DFT results

formula & system & theory & remark & calculated ΔEg on doping (host-like band edges) [eV] \\
\hline
Zn2SnO4 (P4122), with 25% of Sn replaced by Ta (3.1 × 10^21 cm^-3) & periodic charge-neutral doping, pristine r2SCAN lattice constants, SOC not included & HSE06 on r2SCAN geometries & this method missed its lab check & 0.038 \\
Y-doped InGaZnO4 (R3m, 6.25% of In sites, 7.7×10²⁰ cm⁻³) & Ga and Zn on separate crystal planes, periodically arranged neutral dopants, cell fixed to the undoped r2SCAN one, spin-orbit interaction omitted & LAK on r2SCAN geometries & the same calculation in HSE06 missed its lab check & 0.079 \\
InAs (space group F-43m) doped with Sb to 1.1×10²¹ cm⁻³ (6.25% substitution of As) & neutral dopant repeated periodically, cell clamped at the dopant-free r2SCAN+rVV10 lattice, SO coupling ignored & LAK on r2SCAN geometries & the same calculation in HSE06 missed its lab check & 0.018 \\
GaP (F-43m) with Al on 3.12% of the Ga sites (7.7×10²⁰ cm⁻³) & periodic array of neutral dopants, at the undoped r2SCAN lattice, no spin-orbit coupling & r2SCAN & the same calculation in HSE06 missed its lab check & 0.005 \\
Zn2SnO4 (P4122) doped with Hf on 6.25% of the Sn sites (7.7×10²⁰ cm⁻³) & periodic charge-neutral doping, pristine r2SCAN lattice constants, SOC not included & LAK on r2SCAN geometries & the same calculation in HSE06 missed its lab check & 0.076 \\
MgZnO2 (space group 26, Pmc2₁) with an Mo concentration of 6.6×10²⁰ cm⁻³ on Zn sites (3.12% of them) & ordered alloy, periodic array of neutral dopants, at the undoped r2SCAN lattice, site symmetry 1, no spin-orbit coupling & r2SCAN & the same calculation in HSE06 missed its lab check; another form is close in energy, and other methods may prefer it & -0.074 \\
γ-InSe in space group R3m with Si on 2% of its In sites, N(Si) = 3.4×10²⁰ cm⁻³ & layered bulk, q = 0 dopants in a periodic supercell, site adjacent to 3 Se and 1 In on the −z side of its layer, cell fixed at the host r2SCAN+rVV10 lattice, dopant site 3m, spin-orbit coupling not included & TASK on r2SCAN+rVV10 geometries & the same calculation in HSE06 missed its lab check; another form is close in energy, and other methods may prefer it & -0.029 \\
Mo-site-doped 2H-MoTe2 (P63/mmc) with an atomic ratio Tc/(Mo + Tc) of 4.17% (5.4×10²⁰ cm⁻³) & bulk, supercell with neutral dopants, fixed undoped r2SCAN+rVV10 lattice, Wyckoff site symmetry mm2, spin-orbit coupling omitted & r2SCAN on r2SCAN+rVV10 geometries & not checked against measurements; another form is close in energy, and other methods may prefer it; other states lie between the host-like edges & -0.003 \\
anatase TiO2 (I41/amd) with Hf on 1.56% of the Ti sites (4.6×10²⁰ cm⁻³) & periodic array of neutral dopants, at the undoped r2SCAN lattice, no spin-orbit coupling & r2SCAN & the same calculation in HSE06 missed its lab check & 0.017 \\
Se-site-doped 2H-MoSe2 (P63/mmc) with an atomic ratio F/(Se + F) of 2.08% (6.7×10²⁰ cm⁻³) & layered bulk, q = 0 dopants in a periodic supercell, cell fixed at the host r2SCAN+rVV10 lattice, dopant site m, spin-orbit coupling not included & TASK on r2SCAN+rVV10 geometries & not checked against measurements; another form is close in energy, and other methods may prefer it; other states lie between the host-like edges & 0.021 \\
Sn_B-doped cubic BN (F-43m) at 1.56% B-site occupancy (1.3×10^21 cm^-3) & periodic charge-neutral doping, pristine r2SCAN lattice constants, SOC not included & HSE06 on r2SCAN geometries & this method missed its lab check & -0.144 \\
SnO2 (P42/mnm) with Se on 1.04% of the O sites (5.7×10²⁰ cm⁻³) & periodic array of neutral dopants, at the undoped r2SCAN lattice, site symmetry m, no spin-orbit coupling & TASK on r2SCAN geometries & the same calculation in HSE06 missed its lab check; another form is close in energy, and other methods may prefer it; other states lie between the host-like edges & 0.088 \\
CdTe (F-43m) with Al on 3.12% of the Cd sites (4.5×10²⁰ cm⁻³) & periodic array of neutral dopants, at the undoped r2SCAN+rVV10 lattice, no spin-orbit coupling & TASK on r2SCAN geometries & the same calculation in HSE06 missed its lab check & -0.028 \\
Ge-doped InSb (F-43m, 4.5×10²⁰ cm⁻³, 3.12% of In sites substituted) & neutral dopant repeated periodically, cell clamped at the dopant-free r2SCAN+rVV10 lattice, SO coupling ignored & LAK on r2SCAN geometries & the same calculation in HSE06 missed its lab check & -0.221 \\
CdTe (F-43m) with Br on 6.25% of the Te sites (9.0×10²⁰ cm⁻³) & periodic array of neutral dopants, at the undoped r2SCAN+rVV10 lattice, no spin-orbit coupling & TASK on r2SCAN geometries & the same calculation in HSE06 missed its lab check & -0.102 \\
Te-doped AlAs (F-43m, 3.4×10²⁰ cm⁻³, 1.56% of As sites substituted) & periodic charge-neutral doping, pristine r2SCAN lattice constants, SOC not included & LAK on r2SCAN geometries & the same calculation in HSE06 missed its lab check & -0.006 \\
V-substituted ZnO (P63mc, Zn-site dopant fraction 2.78%, dopant concentration 1.2×10²¹ cm⁻³) & periodic charge-neutral doping, pristine r2SCAN lattice constants, SOC not included & TASK on r2SCAN geometries & the same calculation in HSE06 missed its lab check & 0.005 \\
heavily selenium-doped 3C-SiC (F-43m, doping concentration 1.5×10²¹ cm⁻³, 3.12% C-site substitution) & periodic charge-neutral doping, pristine r2SCAN lattice constants, SOC not included & LAK on r2SCAN geometries & the same calculation in HSE06 missed its lab check & -0.191 \\
P-4m2 Si3Ge with 1.9×10²⁰ Sb atoms/cm³ occupying 1.56% of the Ge positions & ordered alloy phase, periodic dopants in the neutral charge state, undoped r2SCAN lattice vectors, spin-orbit effects omitted & TASK on r2SCAN geometries & the same calculation in HSE06 missed its lab check & -0.041 \\
Se-doped AlAs (F-43m, 6.8×10²⁰ cm⁻³, 3.12% of As sites substituted) & periodic charge-neutral doping, pristine r2SCAN lattice constants, SOC not included & TASK on r2SCAN geometries & the same calculation in HSE06 missed its lab check & -0.021 \\
N-doped ZnSe (F-43m, 3.4×10²⁰ cm⁻³, 1.56% of Se sites substituted) & periodic charge-neutral doping, pristine r2SCAN lattice constants, SOC not included & LAK on r2SCAN geometries & the same calculation in HSE06 missed its lab check & -0.092 \\
Mg-doped GaSb (F-43m, 2.7×10²⁰ cm⁻³, 1.56% of Ga sites substituted) & neutral dopant repeated periodically, cell clamped at the dopant-free r2SCAN+rVV10 lattice, SO coupling ignored & r2SCAN & the same calculation in HSE06 missed its lab check & 0.003 \\
InN (space group P6_3mc) doped with 4.5×10²⁰ cm⁻³ of Sn replacing 1.39% of the In atoms & periodic charge-neutral doping, pristine r2SCAN lattice constants, SOC not included & TASK on r2SCAN geometries & the same calculation in HSE06 missed its lab check & -0.033 \\
AlP (F-43m) with Mg on 3.12% of the Al sites (7.6×10²⁰ cm⁻³) & periodic array of neutral dopants, at the undoped r2SCAN lattice, no spin-orbit coupling & TASK on r2SCAN geometries & the same calculation in HSE06 missed its lab check & -0.034 \\